Simulation summary

compound	symmetry	case	theory	remark	formation enthalpy [eV]
NbZrTe4	P-3m1	neutral Zr vacancy defect (VZr), 24-atom cell, from the pure elements	optB88-vdW	doubtful: it includes the strain energy of another functional's geometry	4.1
AlGa5N6	Pmm2	neutral N vacancy defect (VN) (site 4 of 4), 48-atom cell, from the pure elements	r2SCAN	-	4.3
Ru3NbSi2	P4/mmm	neutral Ru vacancy defect (VRu) (14-fold site), 24-atom cell, from the pure elements	r2SCAN	-	1.9
Cu6NiPt5	Immm	neutral Pt vacancy defect (VPt) (site 3 of 3), 36-atom cell, from the pure elements	PBEsol	-	1.7
MgPb2SnTe4	P2/m	neutral Mg-on-Pb antisite (site 2 of 2), 32-atom cell, from the pure elements	PBEsol	-	-0.7
Al3FeSc12	P4/mmm	neutral antisite Fe on the Sc sublattice (FeSc) (site 2 of 5), 32-atom cell, from the pure elements	optB88-vdW	doubtful: it includes the strain energy of another functional's geometry	0.9
Pd9Cr2Sb	P4/mmm	neutral Pd vacancy defect (VPd) (site 2 of 4), 24-atom cell, from the pure elements	AM05	doubtful: it includes the strain energy of another functional's geometry	2.0
Zn2Cd3Mg3O8	Amm2	neutral Cd vacancy defect (VCd) (site 1 of 2), 32-atom cell, from the pure elements	HSE06	doubtful: it includes the strain energy of another functional's geometry	4.7